First-principles data

## Ti₁₂In₃Ga in P4/mmm, no. 123
DFT (r2SCAN) results
resistivity times mean free path along worst axis: 27.5 ×10⁻¹⁶ Ω m²
spin polarisation of current: 15 %

## Sc₃IrGa₂ in P4/mmm, no. 123
DFT (r2SCAN) results
resistivity times mean free path along worst axis: 21.1 ×10⁻¹⁶ Ω m²